{"formula": "orthorhombic CsHBrCl", "sg": "Pmmn", "xc": "r2SCAN+rVV10", "calculated density [g/cm³]": 2.93, "energy relative to competing phases [meV atom⁻¹]": 27, "E_coh [eV/atom]": 2.82}
{"formula": "monoclinic Rb2ZnTiO4", "sg": "P2_1", "xc": "DFT (r2SCAN)", "volume per atom [Å³/atom]": 17.1}
{"formula": "cubic Cs3VO4 (caesium orthovanadate)", "sg": "I-43m", "xc": "hybrid DFT (HSE06)", "computed minimum vertical gap between the valence and conduction bands [eV]": 5.62}
{"formula": "orthorhombic SrNiGe", "sg": "Pnma", "xc": "DFT (r2SCAN)", "calculated density [g/cm³]": 5.38, "energy relative to competing phases [meV atom⁻¹]": -32, "E_coh [eV/atom]": 3.99, "D(E_F) [per eV per atom]": 0.54}
{"formula": "trigonal TaNbS4", "sg": "P-3m1", "xc": "r2SCAN+rVV10", "magnetization M [μ_B/atom]": 0.00}
{"formula": "tetragonal TlAlS2", "sg": "I4/mcm", "xc": "r2SCAN+rVV10", "calculated density [g/cm³]": 5.28, "energy relative to competing phases [meV atom⁻¹]": 30, "E_coh [eV/atom]": 4.08}
{"formula": "orthorhombic SiAsCl", "sg": "Pnnm", "xc": "r2SCAN+rVV10", "computed minimum vertical gap between the valence and conduction bands [eV]": 2.54}
{"formula": "tetragonal TiMoB2O8", "sg": "I-4m2", "case": "share: 16", "xc": "PBE0 with 16% exact exchange", "PBE0 bandgap (16% HF exchange) [eV]": 2.87}